DFT results

HCHO adsorbed on Ir(111) precovered with 3.9 CH per nm², 1.03 nm² cell by rev-vdW-DF2 (remark: this method missed its lab check on clean surfaces) => binding energy to the surface (negative if bound) -0.85 eV